DFT-PBEsol gives the (101) Na$_{4}$SnSe$_{4}$ surface (P$\bar{4}$2$_{1}$c) (slab thickness = 10.8 Å) a γ$_{surf}$ of 0.26 J/m2.

DFT-PBEsol predicts that the (110) surface of Ti4IrRh (P4/mmm) (8.6 Å film) has a DOS within ~0.2 eV of E$_{F}$ of 1.099 states/eV per atom.

DFT (LDA) gives Mg$_{4}$Sn$_{3}$ (Immm) a DOS within ~0.4 eV of E$_{F}$ of 0.385 states/eV per atom.

DFT-HSE06 predicts that the (11-20) surface of NaBeP (P-6m2) (9.1 Å film) has an ionization potential of 4.24 eV.

r2SCAN+rVV10 gives the (100) InMnF$_{3}$ surface (Ama2) (slab thickness = 6.1 Å) (remark: not the ground state) a CBM depth below vacuum of 2.71 eV.

In the lab, undoped MgCu2SiS4 (orthorhombic, Pmn21) shows a band gap of 3.2 eV. WC predicts that Sb substituting for Si in MgCu2SiS4 (I-42m) (1 in 4) has a calculated largest spacing between adjacent energy levels near the Fermi level of 0.803 eV and a calculated HOMO-LUMO energy gap ΔE$_{HL}$ of 0.000 eV.

Experimentally, undoped ZnTiO3 (R-3) has a band gap of 3.1 eV. DFT-HSE06 predicts that a Se dopant on a Zn site (SeZn) in ilmenite-type ZnTiO$_{3}$ (1 out of 8) (remark: doubtful) has a calculated largest spacing between adjacent energy levels near the Fermi level of 2.518 eV.

OFR2 predicts that K$_{2}$IrO$_{4}$ (C2/m) (remark: doubtful: differences from other cells or methods may come from unequal k-meshes, smearings or other settings) has a maximum site-projected spin moment of 0.457 μB.